When Br substituting for O (next to 1 W) in wolframite-type MgWO4 (P2/c) (1 in 16) is calculated with HSE06, the substitution energy E_sub is 4.73 eV.
We ran HSE06 on Ni3N (nickel nitride) (P6322, hexagonal) and found that its density of states N(E) averaged over approximately EF ± 0.2 eV is 0.317 states/eV per atom.
We ran PET-OMat-S+D3(BJ) (machine-learned potential) on a two-dimensional structure of S2Sb4SeTe3 (Cm, monoclinic) (N = 2 layers) and found that its cleaving energy is 0.42 J m-2.
When Ti2VCN2 (I4/mmm) is calculated with r2SCAN, the calculated electronic band gap is 0.00 eV.